Calculated properties

RuHf₂N₃ (I4/mmm, No. 139)
functional: SevenNet-l3i5 (machine-learned potential)
remark: without LO-TO splitting
ω_max(Γ): 569 cm⁻¹

Ni₂Ti (Cmcm, No. 63), uniaxial strain ε = +1% along [010]
functional: PBEsol
wavenumber of the lowest-lying optical phonon at the Brillouin zone centre (negative if imaginary): 125.2 cm⁻¹

MgGa2GeN4 (I-42m)
functional: PET-MAD-S 1.6 (machine-learned potential)
remark: without LO-TO splitting
ω_max(Γ): 723 cm⁻¹

vanadium diphosphide (C2/m, No. 12), uniaxial strain ε = +0.8% along [001]
functional: PBEsol
cell volume per atom: 13.3 Å³/atom

NiAs-type BaO (P63/mmc), -1% biaxial strain in the (11-20) plane
functional: HSE06
wavenumber of the lowest-lying optical phonon at the Brillouin zone centre (negative if imaginary): 79.39 cm⁻¹

VZr₃N₄ (Pmm2, No. 25)
functional: r2SCAN
calculated density: 7.040 g/cm³
average nearest-neighbor distance: 2.215 Å
lattice parameter a: 3.094 Å
cell parameter along the b axis: 5.432 Å
c: 5.342 Å
mean bond length between the V site and its 6 nearest neighbours: 2.191 Å

MgPb3Sn2S6 (P3m1)
functional: r²SCAN+SOC
cell volume per atom: 24.3 Å³/atom

AlGaPtRu (F4̄3m, No. 216)
functional: MACE-MPA-0 (machine-learned potential)
remark: without LO-TO splitting
ω_max(Γ): 266 cm⁻¹

AlInAuAgS₂Se₂ (C2, No. 5)
functional: PBEsol
calculated energy band gap: 0.62 eV

dicobalt nitride (Pnnm, No. 58)
functional: HSE06
remark: without LO-TO splitting
ω_max(Γ): 647 cm⁻¹

zirconium molybdate (C2/m, No. 12)
functional: HSE06+D3(BJ)
calculated energy band gap: 4.70 eV

AlRbPH (P6₃mc, No. 186), under biaxial strain of -1.5% in the (0001) plane
functional: B3LYP+SOC
cell volume per atom: 22.0 Å³/atom

CrAu5 (Cmmm), -1.5% biaxial strain in the (001) plane
functional: r2SCAN
longest Cr–X distance (X = first-shell neighbor): 2.905 Å

Al₄ZnTi₅ (P4/mmm, No. 123)
functional: vdW-DF3-opt2
E_f: -0.38 eV atom⁻¹

SnNiF₆ (R3̄, No. 148)
functional: LAK
net spin moment: 0.25 μB per atom

ZnCuPdLa (R3m, No. 160)
functional: r²SCAN+D3(BJ)-ATM+SOC
cell volume per atom: 19.8 Å³/atom